Simulation summary

optB88-vdW predicts that a two-dimensional structure of ordered W₀.₅Mo₀.₅S₁.₅Se₀.₅ (Pmc2₁, no. 26) (1 layer) (remark: doubtful: it includes the strain energy of another functional's geometry) has a formation energy per atom of -0.83 eV/atom. DFT-r2SCAN predicts that TlGeSbBr₆(112̄0) surface (P312, no. 149) (7.1 Å film) has a specific surface energy of 0.08 J/m^2. mBEEF predicts that AgAl₄(101) surface (I4/mmm, no. 139) (11.4 Å film) (remark: doubtful: it includes the strain energy of another functional's geometry) has a specific surface energy of 0.97 J/m^2. vdW-DF2 predicts that rh-In₂O₃ has a computed largest spacing between adjacent energy levels near the Fermi level of 1.178 eV and a computed energy of the lowest unoccupied state relative to the highest occupied state of 1.178 eV. Experimentally, In2O3 (R-3c) has an optical gap of 3.7 eV (corundum (α)). DFT-PBEsol gives SrCaCr2O8 (C2/m) a directional harmonic mean hole mass ⟨1/mh*⟩⁻¹ of 3.097 mₑ and a mixing enthalpy with respect to Imma CaCrO₄ and Imma SrCrO₄ of 0.482 meV per atom. MS0 predicts that a slab cut parallel to the (110) plane of ScPtAgIn (about 12 Å thick, with Li for the outermost Ag) has a WF of 3.19 eV. DFT-PBEsol gives Bi substituting for Ge (4-fold site) in Ba2Cu4SnGe3 (C222) (1 in 9) a density of states N(E) averaged over approximately EF ± 0.4 eV of 0.506 states/eV per atom. DFT-HSE06 gives lithium-site sodium (Na_Li) in LiPbBr₃ (P2₁/m, no. 11) (1 in 6) a computed largest spacing between adjacent energy levels near the Fermi level of 3.882 eV and a computed energy of the lowest unoccupied state relative to the highest occupied state of 3.882 eV. MACE-MPA-0 (machine-learned potential) gives indium-site tin (Sn_In) (site 6 of 7) in ordered In₀.₈₇₅Ga₀.₁₂₅As₀.₇₅Sb₀.₂₅ (Pm, no. 6) (1 in 14) a substitution energy of 0.75 eV. DFT-HSE06 gives a neutral Mg-on-Co antisite in MgVRuCo (F-43m) (32-atom cell) (remark: doubtful: the average over energy may be far from the value at the Fermi level itself, and can even change the other way) a density of states N(E) averaged over approximately EF ± 0.4 eV of 0.199 states/eV per atom. DFT-PBEsol gives Y5ScP2As3Sb (Cm) a density of states N(E) averaged over approximately EF ± 0.4 eV of 0.142 states/eV per atom, a VRH shear modulus G of 51.56 GPa, a modulus of elasticity (Hill average) of 127.9 GPa, a maximum zone-centre phonon frequency ω_max of the modelled cell of 289.6 cm^-1, a mixing enthalpy with respect to C2/m Sc₆P₂As₃Sb and C2/m Y₆P₂As₃Sb of 23.61 meV per atom and a VRH Poisson's ratio of 0.240. DFT-r2SCAN gives a slab cut parallel to the (100) plane of KMnF₃ (about 9 Å thick) (remark: not the ground state) a net spin moment of 1.00 Bohr magnetons per atom. DFT-PBEsol predicts that Ta₄Ga₂N (Pbam, no. 55) has an average volume per atom of 15.2 Å³/atom. BEEF-vdW gives a neutral missing zirconium atom (V_Zr) (site 2 of 2) in CaZr₃N₄ (P6₃/mmc, no. 194) (48-atom cell, from the pure elements) (remark: doubtful: it includes the strain energy of another functional's geometry) a defect formation enthalpy ΔHf of 4.21 eV. DFT (LDA) predicts that CaS₂O₆ (R3, no. 146) has an average volume per atom of 15.5 Å³/atom. DFT-r2SCAN gives the (110) surface of Hf4RhIn (P4/mmm) (6.8 Å film) a WF of 4.12 eV.